Within r2SCAN, rhombohedral Al1 Bi2 Fe1 O6 [R-3, no. 148] (remark: not the ground state) is found to have a computed widest gap near the Fermi level of 1.504 eV and a computed gap between filled and empty levels of 1.504 eV.

bandylite (H4CuBO4Cl) was studied in HSE06 (remark: doubtful), where its computed widest gap near the Fermi level equals 3.564 eV.

Cd_{In} (site 3 of 3) in rhombohedral ordered In0.75Al0.25Sb [R3m, no. 160] (8.33% Cd) was studied in HSE06, where its computed widest gap near the Fermi level equals 0.552 eV and its computed gap between filled and empty levels equals 0.000 eV.

Within DD-r2SCANH, Al2TeSe4 [I4/m] is found to have a computed widest gap near the Fermi level of 2.317 eV and a computed gap between filled and empty levels of 2.317 eV.

Neutral I_{i} in rhombohedral As1 I1 Ra2 [R-3m, no. 166] (28-atom cell) was studied in HSE06, where its computed widest gap near the Fermi level equals 1.058 eV, its computed gap between filled and empty levels equals 0.983 eV and its net spin moment of the cell equals 1 μB.

A neutral S vacancy (site 2 of 2) in Cd5S3Se2 [Imm2] (30-atom cell) was studied in EV93, where its computed widest gap near the Fermi level equals 1.815 eV and its computed gap between filled and empty levels equals 1.815 eV.

Sn_{Pd} in orthorhombic Cu1 Ga1 O4 Pd1 [Imma, no. 74] (1 in 4) was studied in BLYP+U, where its computed widest gap near the Fermi level equals 0.286 eV and its computed gap between filled and empty levels equals 0.286 eV.

Neutral v_{Ge} in tetragonal Ge1 Nb1 O6 Sc1 [P42nm, no. 102] (36-atom cell) was studied in HSE06, where its computed widest gap near the Fermi level equals 1.572 eV, its computed gap between filled and empty levels equals 1.369 eV, its net spin moment of the cell equals 4 μB and its largest spin moment on one atom equals 0.811 μB.

Within PBEsol+D3(BJ), trigonal Be2 Li1 Na1 P2 [P-3m1, no. 164] is found to have a computed widest gap near the Fermi level of 1.431 eV and a computed gap between filled and empty levels of 1.431 eV.

Within rVV10, neutral Sn_{Zr} in triclinic Hf2 S10 Sn1 Zr2 [P-1, no. 2] (30-atom cell) is found to have a computed widest gap near the Fermi level of 0.520 eV and a computed gap between filled and empty levels of 0.520 eV.

Within LDA, C_{Ge} (4-fold site) in orthorhombic Ge3 N8 Si1 Sn2 [Imm2, no. 44] (1 in 6) is found to have a computed widest gap near the Fermi level of 0.221 eV and a computed gap between filled and empty levels of 0.221 eV.

Nb_{Zr} (next to 6 S) in triclinic S7 Se3 Sn3 Zr2 [P1, no. 1] (1 in 4) was studied in HSE06+D3(BJ) (remark: doubtful), where its computed widest gap near the Fermi level equals 0.796 eV.

Within PBEsol0, Sr_{K} in orthorhombic Ag2 K2 Se4 Ti1 [C222, no. 21] (1 in 8) is found to have a computed widest gap near the Fermi level of 1.371 eV, a computed gap between filled and empty levels of 0.985 eV, a net spin moment of the cell of 1 μB and a largest spin moment on one atom of 0.411 μB.

Experimentally, undoped ZnS (sphalerite, F-43m) has a band gap of 3.6 eV (at Γ). Within sX-LDA, Sn_{Zn} in zinc-blende ZnS [F-43m, no. 216] (1 in 16) is found to have a computed widest gap near the Fermi level of 1.522 eV and a computed gap between filled and empty levels of 1.522 eV.

Measurements on ZnO (hexagonal) find a band gap of 3.3 eV (298 K, direct, approximate). B1 ZnO was studied in HSE06, where its computed widest gap near the Fermi level equals 2.695 eV and its computed gap between filled and empty levels equals 2.695 eV.

Neutral v_{N} in monoclinic N1 Nb1 O3 Zr1 [P21, no. 4] (24-atom cell) was studied in r2SCAN0 (remark: doubtful), where its computed widest gap near the Fermi level equals 2.048 eV.